DFT results

PBEsol predicts that the (010) surface of double perovskite Ca2FeReO6 (8.3 Å film) (remark: doubtful) has an E_surf of 1.19 J m-2.
HSEsol gives neutral hydrogen in an interstitial position in Ir2NiCu2Al3 [Cmm2] (32-atom cell) a N(E) within ~0.4 eV of EF of 0.326 states/eV per atom.
rSCAN gives the (100) surface of CsPO2H2 [Pnma] (12.7 Å film) an EA of 0.51 eV.
r²SCAN+D3(BJ) predicts that P substituting for S (site 6 of 8) in Ta2WVS8 [P3m1] (1 in 24) has a N(E) within ~0.4 eV of EF of 0.365 states/eV per atom, a near-EF spin polarization of -20.09 %, a total magnetic moment per cell of 7.248 Bohr magnetons and a highest spin magnetic moment among all atomic sites of 1.018 Bohr magnetons.
r2SCAN predicts that InCuGa2O4 [P-1] has a unit-cell parameter a of 2.956 angstrom, a lattice constant b of 5.163 angstrom and a c of 12.75 angstrom.
PBEsol predicts that CuAgB2Se4 [I-4] has a bulk modulus B of 92 GPa.
HSE06 gives the (110) surface of HgZnSe2 [I-42d] (4.2 Å film) an E_surf of 0.19 J m-2.
r2SCAN gives Sr8MgIn2 [Immm] a formation energy of -0.19 eV atom⁻¹.
LDA gives neutral carbon in an interstitial position in Ru4Al3B2 [P4/mmm] (36-atom cell) a N(E) within ~0.4 eV of EF of 0.303 states/eV per atom.
PBEsol predicts that the neutral manganese vacancy in a sheet of MnSnS4 (36-atom cell) (remark: doubtful: the moment doesn't fit the electron count, so bands are partly filled on this k-mesh) has a total magnetic moment per cell of 11.91 Bohr magnetons and a highest spin magnetic moment among all atomic sites of 2.724 Bohr magnetons.
PBEsol gives MnIrCoAl [F-43m] a formation energy of -0.44 eV atom⁻¹.
r²SCAN+SOC gives Ag4CuAuN2Te8 [P-4] (remark: doubtful: the cell and its end members may not have kept one structure) an energy of mixing ΔE_mix (reference states: Ag2CuNTe4 and Ag2AuNTe4, both in space group P-421m) of 0.520 meV per atom.